{"formula": "tetragonal YSi₂", "xc": "r2SCAN-L", "electronic DOS in a window of about ±0.4 eV centered on the Fermi energy [states/eV per atom]": 0.434}